formula & space group & system & method & remark & result & measured \\
\hline
YAuSi & P63/mmc & neutral Si vacancy, 24-atom cell & DFT (r2SCAN) & - & density of electronic states g(E) within roughly 0.4 eV on either side of the Fermi level 0.435 states/eV per atom & - \\
SrPd$_4$In & F-43m & Sr$_{\mathrm{In}}^{0}$, 24-atom supercell & BEEF-vdW & - & density of electronic states g(E) within roughly 0.4 eV on either side of the Fermi level 0.466 states/eV per atom & - \\
Zr4IrGa & P4/mcc & neutral Zr-on-Ir antisite, 24-atom cell & OFR2 & - & density of electronic states g(E) within roughly 0.4 eV on either side of the Fermi level 1.150 states/eV per atom & - \\
CuAu-I-type PtMn & - & - & hybrid DFT (HSE06) & - & density of electronic states g(E) within roughly 0.4 eV on either side of the Fermi level 0.282 states/eV per atom; highest spin moment of any atom 4.260 μ_B & ordered moment 4.3 μB (tetragonal, for Mn, 290 K) \\
Ba$_2$SnBiO$_6$ & Fm-3m & - & hybrid DFT (HSE06) & - & density of electronic states g(E) within roughly 0.4 eV on either side of the Fermi level 0.096 states/eV per atom & - \\
CuZrP$_2$ & P4/nmm & - & DFT (r2SCAN) & - & density of electronic states g(E) within roughly 0.4 eV on either side of the Fermi level 0.269 states/eV per atom & - \\
Ir2CoAl4 & R-3m & neutral Al vacancy (11-fold site), 28-atom cell & mBEEF & - & density of electronic states g(E) within roughly 0.4 eV on either side of the Fermi level 0.527 states/eV per atom & - \\
V$_3$B$_2$ & P4/mbm & - & MS1 & - & density of electronic states g(E) within roughly 0.4 eV on either side of the Fermi level 0.369 states/eV per atom & - \\
La6GeTe5 & C2/m & - & DFT-PBEsol & - & density of electronic states g(E) within roughly 0.4 eV on either side of the Fermi level 0.563 states/eV per atom; Voigt–Reuss–Hill shear modulus 29.51 GPa; modulus of elasticity (Hill average) 76.15 GPa; Poisson's ratio ν$_H$ in the Hill approximation 0.290; longitudinal acoustic velocity (polycrystalline average) 3.879 km/s; polycrystalline shear wave velocity 2.110 km/s & - \\
ordered CoGe$_{0.625}$Si$_{0.375}$ & R3 & Co$_{\mathrm{Ge}}^{0}$ (site 3 of 3), 32-atom supercell & DFT-PBEsol & - & density of electronic states g(E) within roughly 0.4 eV on either side of the Fermi level 0.687 states/eV per atom; electron spin polarization in an energy window around E$_F$ -24.34 %; total magnetic moment per cell 4.799 μ_B; highest spin moment of any atom 1.754 μ_B & - \\
CaIrFeGe2 & I-4m2 & Ba substituting for Ca, 1 in 5 & r2SCAN+rVV10 & - & density of electronic states g(E) within roughly 0.4 eV on either side of the Fermi level 0.559 states/eV per atom; electron spin polarization in an energy window around E$_F$ -11.78 %; total magnetic moment per cell 13.43 μ_B; highest spin moment of any atom 2.824 μ_B & - \\
Pt$_3$In$_2$ & P6$_3$/mmc & Fe$_{\mathrm{In}}$ (site 3 of 3), sublattice concentration 1/16 & HSEsol & - & density of electronic states g(E) within roughly 0.4 eV on either side of the Fermi level 0.176 states/eV per atom; electron spin polarization in an energy window around E$_F$ -4.40 %; total magnetic moment per cell 4.576 μ_B; highest spin moment of any atom 3.911 μ_B & - \\
PdNb$_2$Se$_6$ & C2/m & - & rev-vdW-DF2 & - & density of electronic states g(E) within roughly 0.4 eV on either side of the Fermi level 0.237 states/eV per atom & - \\
TiMoSe$_4$ & - & nanosheet & HSEsol & - & density of electronic states g(E) within roughly 0.4 eV on either side of the Fermi level 0.379 states/eV per atom & - \\
FeAl & Pm-3m & Ga substituting for Al, 1 in 16 & r2SCAN+rVV10 & doubtful: the cells may be in different spin or electronic states, so their differences needn't come from the stated change & density of electronic states g(E) within roughly 0.4 eV on either side of the Fermi level 0.624 states/eV per atom; electron spin polarization in an energy window around E$_F$ -36.53 %; total magnetic moment per cell 10.9 μ_B; highest spin moment of any atom 2.004 μ_B & - \\
TaNi$_9$Sb$_2$ & P4/mmm & Ti$_{\mathrm{Ta}}$, sublattice concentration 1/4 & DFT (r2SCAN) & - & density of electronic states g(E) within roughly 0.4 eV on either side of the Fermi level 0.626 states/eV per atom & - \\
D03 Fe$_3$Ga & - & Ca$_{\mathrm{Fe}}$ (next to 4 Fe and 4 Ga), sublattice concentration 1/24 & DFT (r2SCAN) & - & density of electronic states g(E) within roughly 0.4 eV on either side of the Fermi level 0.674 states/eV per atom; electron spin polarization in an energy window around E$_F$ -51.57 %; highest spin moment of any atom 2.806 μ_B & - \\
LaRuIrP$_2$ & P4/nmm & Vac$_{\mathrm{Ru}}^{0}$, 30-atom supercell & DFT-PBEsol & - & density of electronic states g(E) within roughly 0.4 eV on either side of the Fermi level 0.448 states/eV per atom & - \\
Sr$_6$Sn$_2$O & P-3m1 & - & DFT (r2SCAN) & doubtful: the average over energy may be far from the value at the Fermi level itself, and can even change the other way & density of electronic states g(E) within roughly 0.4 eV on either side of the Fermi level 0.211 states/eV per atom & - \\
ScTi$_3$ & P6$_3$/mmc & Vac$_{\mathrm{Sc}}^{0}$, 24-atom supercell & vdW-DF3-opt1 & - & density of electronic states g(E) within roughly 0.4 eV on either side of the Fermi level 1.475 states/eV per atom & - \\
VCuAl & I4mm & H$_{\mathrm{i}}^{0}$, 27-atom supercell & HSE12 & - & density of electronic states g(E) within roughly 0.4 eV on either side of the Fermi level 0.337 states/eV per atom & - \\
Y$_4$GeBiSe$_2$ & P2/m & C$_{\mathrm{i}}^{0}$, 32-atom supercell & rev-vdW-DF2 & - & density of electronic states g(E) within roughly 0.4 eV on either side of the Fermi level 0.303 states/eV per atom & - \\
ScHfMn4 & F-43m & Fe substituting for Mn, 1 in 16 & DFT-PBEsol & - & density of electronic states g(E) within roughly 0.4 eV on either side of the Fermi level 1.173 states/eV per atom; total magnetic moment per cell 8.191 μ_B; highest spin moment of any atom 1.393 μ_B & - \\
CaAg6Ga4 & P-6m2 & Au substituting for Ag (10-fold site), 1 in 18 & EV93 & - & density of electronic states g(E) within roughly 0.4 eV on either side of the Fermi level 0.360 states/eV per atom & - \\